| Crystal | Space group | Theory | Real part of the relative permittivity at 633 nm | Imaginary part of the dielectric function at 633 nm |
|---|---|---|---|---|
| MgAu14Ga | P4/mmm | r²SCAN | -11 | 5.6 |
| VRhB3 | Cmcm, orthorhombic | r²SCAN | 4.2 | 24 |
| Ca4IrGa12 | Im-3m, cubic | r²SCAN | -9.9 | 17 |
| Sc4Mg5Ag2 | P2/m, monoclinic | r²SCAN | -8.1 | 14 |
| Ca3Pd7Al2 | R-3m | r²SCAN | -8.2 | 15 |
| MoCrRh6 | P4/mmm, tetragonal | r²SCAN | -19 | 49 |
| ScPSe | P4/nmm, tetragonal | r²SCAN | 3.4 | 11 |
| Cu3Au3Ga2 | R32, rhombohedral | r²SCAN | -18 | 30 |